Within LAK, Pb6SSe3Te2 (Pm, monoclinic) (ε_[001] = +3%, uniaxial) is found to have a hole eff. mass (directional harmonic avg.) of 0.142 m0.
InN (F-43m) (+2% uniaxial strain along [111]) was studied in DFT (LDA), where its ΔE vs. the undeformed cell equals 4.028 meV/atom and its uniaxial tensile stress (negative in compression) equals 4.250 GPa.
Within DFT-PBEsol, corundum-type In2O3 (R-3c) is found to have a unit cell dimension a of 5.518 angstrom, a lattice parameter c of 14.55 angstrom, a density ρ of 7.210 g/cm3 and a mean nearest-neighbor separation of 2.133 angstrom. In experiments on it, a = 5.49, c = 14.52 Å (corundum type) and the density is 7.3115 g/cm³ (α, corundum).
Within DFT-PBE, a sheet of BiSb5Te9 (+2% uniaxial strain along a shortest lattice vector, other dimensions held) is found to have an E_vac − E_CBM of 4.56 eV.
Within optB86b-vdW, Sr2RuSnO6 (I4/m, tetragonal) is found to have a net magnetization of 0.20 μB per atom.
Sn3Ge (P-4m2, tetragonal) was studied in DFT-PBE (remark: without LO-TO splitting), where its highest Γ-point phonon frequency equals 196 cm⁻¹.
Within DFT-PBE, TaWB2 (R-3m, rhombohedral) (in the TaWC2 lattice) is found to have a mean nearest-neighbor separation of 2.204 angstrom and an average nearest-neighbor distance at the 6-coordinate B site of 2.214 angstrom.
TiSiC2 (P6_3mc, hexagonal) was studied in DFT-PBEsol (remark: without LO-TO splitting), where its highest Γ-point phonon frequency equals 796 cm⁻¹.
Within MACE-MPA-0 (machine-learned potential), Mg4Zn3O7 (R-3m, rhombohedral) (ε_[0001] = +0.75%, uniaxial) is found to have a mean atomic volume of 9.9 Å3/atom.
Within DFT-r2SCAN, B4Al2P5As (Pmm2, orthorhombic) (remark: doubtful: the gap is so narrow that the bands may be inverted) is found to have an electron effective mass m* of 0.34 m0.
Within DFT-PBEsol, monoclinic ZrO2 (P21/c) (remark: doubtful) is found to have a hole eff. mass (directional harmonic avg.) of 2.705 m0.
BaGe (barium monogermanide) (Cmcm, orthorhombic) (in the BaPb lattice) was studied in DFT (LDA), where its electronic density of states near the Fermi level (within about 0.2 eV) equals 0.325 states/eV per atom.